compound; symmetry; case; theory; remark; result
ordered Sn0.25Si0.75O2; Cmmm; under +3.38% shear between [010] and [001]; SevenNet-0 (machine-learned potential); -; "E_strain 3.405 meV atom⁻¹; shearing stress (τ) 3.537 GPa"
MnTi2Ca2O8; C2/m; under biaxial strain of +1% in the (001) plane; PET-OMat-S (machine-learned potential); -; "E_strain 1.366 meV atom⁻¹; mean in-plane stress (negative in compression) 1.759 GPa"
AlGaAsSb; P3m1; under biaxial strain of -1.5% in the (0001) plane; PBE+D3; -; "E_strain 5.058 meV atom⁻¹; mean in-plane stress (negative in compression) -2.009 GPa"
In8CuAg3; C222; -2.4% [100] uniaxial strain; DFT (PBE); doubtful; E_strain 1.211 meV atom⁻¹
CoCu; P3m1; +0.5% biaxial strain in the (0001) plane; MEAM (force field); -; "E_strain 0.541 meV atom⁻¹; mean in-plane stress (negative in compression) 1.480 GPa"
Ni4PtCoFe4; Pm; under biaxial strain of +3% in the (001) plane; DFT (PBE); doubtful; E_strain 23.01 meV atom⁻¹
AuRbC2N2; R-3; ε_biax = +1.6% in the (0001) plane, all other strains zero; PET-OMat-S (machine-learned potential); -; "E_strain 0.734 meV atom⁻¹; mean in-plane stress (negative in compression) 0.256 GPa"
In3Se2S; -; sheet, biaxial strain ε_∥ = +0.5%; DFT (PBEsol); -; "E_strain 0.249 meV atom⁻¹; avg. in-plane σ_2D (tension > 0) 0.359 N/m"